Simulation summary

According to r²SCAN-D4, CHA zeolite SiGeO<sub>4</sub> containing 0 –CH<sub>2</sub>– linkages has a BE of H<sub>2</sub>O of 43.3 kJ mol⁻¹ and a theoretical density of 2.07 g/cc. According to r²SCAN-D4, CAN-structured SiGeO<sub>4</sub> incorporating 9 μ-CF<sub>2</sub> groups has a BE of H<sub>2</sub>O of 34.8 kJ mol⁻¹ and a theoretical density of 2.55 g/cc.